Calculated properties

DFT (r²SCAN) gives tetragonal NbHfO4 (I4_1md, no. 109) (start: r²SCAN) a r2SCAN mean-field band gap underlying one-shot GW of 0.29 eV. DFT (r²SCAN) gives monoclinic Cr3AgO8 (C2/m, no. 12) (start: r²SCAN) a r2SCAN mean-field band gap underlying one-shot GW of 1.22 eV.